Calculated properties

formula	symmetry	system	theory	remark	result
Hf1 Ir4 Sn4 Zr3	Pm, no. 6	-	MS-PBEl	doubtful: it includes the strain energy of another functional's geometry	excess enthalpy over a mechanical mixture of Pnma HfIrSn and Pnma ZrIrSn 0.420 meV/atom
Co2 Ga2 Sn1	P-3m1, no. 164	(0001)-oriented surface, film 4.9 angstroms in thickness	mBEEF	doubtful: it includes the strain energy of another functional's geometry	E_surf 1.53 J m-2